Task: estimate the r2SCAN with HSE06 band edges result for Si vacancy in Sr3Ta6Si4O26 [P-62m] (in the growth that favours it most).
Answer: formation energy E_f of the defect with charge +4 for a Fermi level at the top of the valence band 0.19 eV

Task: estimate the HSE06 + spin-orbit coupling result for p-type carriers in vacancy-ordered double perovskite Rb2PtI6.
Answer: thermoelectric power at 600 K and a carrier density of 1e+18 cm⁻³ 697 uV/K, thermoelectric power at 600 K and a carrier density of 1e+19 cm⁻³ 501 uV/K, thermoelectric power at 600 K and a carrier density of 1e+20 cm⁻³ 309 uV/K and thermoelectric power at 600 K and a carrier density of 1e+21 cm⁻³ 151 uV/K

Task: estimate the r2SCAN+rVV10 with HSE06 band edges result for Sn on Bi's site in Bi2WO4(TeO3)2 [C2/c].
Answer: emission bandwidth at 300 K for hole capture by a center of charge -1 0.57 eV

Task: estimate the r2SCAN+rVV10 result for monoclinic Hg1 I4 Na1 Rb1 [P21/m].
Answer: electric field gradient V_zz at Hg 6.19 ×10²¹ V/m², EFG asymmetry (Hg) 0.88, absolute value of eQV_zz/h at the mercury nucleus 57.9 MHz and highest-frequency Hg NQR line 32.5 MHz

Task: estimate the r2SCAN with HSE06 band edges result for Mn on Na's site in KNaS [Pnma] (in the growth that favours it most) (remark: further charges may be stable).
Answer: formation energy E_f of the defect with charge +3 for a Fermi level at the top of the valence band -1.24 eV

Task: estimate the r²SCAN result for hexagonal Ce1 Cu1 Sn1 [P63/mmc].
Answer: reflectance at 450 nm 35 %, reflectance at 550 nm 45 %, reflectance at 633 nm 48 % and reflectance at 650 nm 50 %

Q: What does r²SCAN give for hexagonal Al3 Pd1 Pt2 Zr3 [P-62m]?
A: The electric field gradient V_zz at Pt is 32.7 ×10²¹ V/m² and the EFG asymmetry (Pt) is 0.00.

Task: estimate the r2SCAN with HSE06 band edges result for a K atom occupying a Ba lattice site (KBa) in monoclinic Ba1 O3 Sn2 [C2/c] (defect formation energy minimized over growth conditions).
Answer: formation energy ΔE_f with the Fermi level at the center of the bandgap -0.07 eV